Calculated properties

SnCo2Sc (space group P6_3/mmc, no. 194) was studied in DFT (r2SCAN), where its net spin moment equals 0.00 μB per atom. Experiment gives SnCo2Sc (Fm-3m) a saturation moment per atom of 0.255 μB (at 4.2 or 5 K).

Within DFT (r2SCAN), ZnCdKF6 (space group P312, no. 149) is found to have a net spin moment of 0.11 μB per atom.

Within r2SCAN+U, PaCo2LaO6 (space group R-3, no. 148) is found to have a net spin moment of 0.00 μB per atom.

TiCe2Rb2Se6 (space group C2/m, no. 12) was studied in r2SCAN+rVV10, where its net spin moment equals 0.18 μB per atom.

RhPd3 (space group Pm-3m) was studied in DFT (r2SCAN), where its net spin moment equals 0.62 μB per atom.

KCo2Se3 (space group P21/m) was studied in DFT (r2SCAN), where its net spin moment equals 0.00 μB per atom.

Ru2IrO6 (space group P321) was studied in DFT (r2SCAN), where its net spin moment equals 0.09 μB per atom.

Within r2SCAN+rVV10, C14H12CoN2O10 (space group P-1, no. 2) is found to have a net spin moment of 0.08 μB per atom.